Calculated properties

r2SCAN+D4 gives AsP (space group P3m1) a crystallographic density D_x of 3.73 g/cm3 and an energy relative to competing phases of 65 meV/atom. DFT-r2SCAN gives Ga2Y4BaTe4 (space group P63/mmc) a magnetic moment per atom of 0.0 μB/atom. AMSET without the carriers' screening of phonons (r2SCAN's bands fitted to HSE06's, with spin-orbit coupling) predicts that Ge5Te3SeS (space group R3m) (temperature: 300, bands: hse06, carriers: electrons, doping: 19) has a S (AMSET, n_e = 10¹⁹ cm⁻³, T = 300 K) of -236 μV/K, an n-type PF_max at 300 K calculated with AMSET of 34.8 μW/(cm K²), a peak n-type thermoelectric power factor S²σ at 300 K along the most favorable axis, from AMSET of 44.4 μW/(cm K²), a thermoelectric power factor (PF) anisotropy ratio, best/worst axis, with electron doping optimised for the best axis (AMSET, T = 300 K) of 1.5 and a ZT at optimal n-type doping (T = 300 K, assumed κ_L) of 0.61. DFT-r2SCAN predicts that CaLaO4 (space group Cm) has an elastic shear modulus of 27 GPa and a Young's modulus (Y) of 72 GPa.